DFT (r2SCAN) predicts that NbPdAg (space group I4mm) has a formation energy of 0.01 eV per atom.

DFT (r2SCAN) gives Ca2BiI (space group P4/mmm) a formation energy of -1.36 eV per atom.

PET-OMat-S (machine-learned potential) predicts that ZrVI6 (space group P-31m) (remark: doubtful: it includes the strain energy of another functional's geometry) has a formation energy of -0.92 eV per atom.

SevenNet-0 (machine-learned potential) predicts that PtNiGeSi (space group Pm) has a formation energy of -0.52 eV per atom.

MACE-MPA-0 (machine-learned potential) predicts that zinc metagermanate (ZnGeO3) (space group R-3c) has a formation energy of -1.61 eV per atom.

SOGGA gives Ta2SnSe4 (space group Imm2) (remark: doubtful: it includes the strain energy of another functional's geometry) a formation energy of -0.71 eV per atom.

hybrid DFT (HSE06) predicts that CuScSe2 (space group P3m1) has a formation energy of -1.34 eV per atom.

DFT (LDA) gives Ta3WCN2 (space group Imm2) (remark: doubtful: it includes the strain energy of another functional's geometry) a formation energy of -0.93 eV per atom.

hybrid DFT (HSE06) predicts that In3AlN2As2 (space group Pm) (remark: doubtful: it includes the strain energy of another functional's geometry) has a formation energy of -0.12 eV per atom.

MACE-MPA-0 (machine-learned potential) predicts that Sb2Al3PAs4 (space group Imm2) has a formation energy of -0.13 eV per atom.

rev-vdW-DF2 gives GePTe3 (space group R-3) a formation energy of 0.09 eV per atom.

hybrid DFT (HSE06) predicts that SnPtO4 (space group P2/m) (remark: doubtful: it includes the strain energy of another functional's geometry) has a formation energy of -1.11 eV per atom.